Ca2SiO4 (P21/c), at 300 K; r2SCAN meta-GGA; frequency at 50% cumulative lattice thermal conductivity: 71 cm^-1; frequency at 90% cumulative lattice thermal conductivity: 202 cm^-1
TiZnTeO6 (P-31c), temperature: 300 K; r2SCAN meta-GGA; frequency at 50% cumulative lattice thermal conductivity: 72 cm^-1; frequency at 90% cumulative lattice thermal conductivity: 325 cm^-1
SnGeS2 (Pmc21), temperature: 300 K; r2SCAN+rVV10; frequency at 50% cumulative lattice thermal conductivity: 47 cm^-1; frequency at 90% cumulative lattice thermal conductivity: 119 cm^-1
3R-zirconium dichloride, temperature: 300 K; r2SCAN+rVV10; frequency at 50% cumulative lattice thermal conductivity: 90 cm^-1; frequency at 90% cumulative lattice thermal conductivity: 146 cm^-1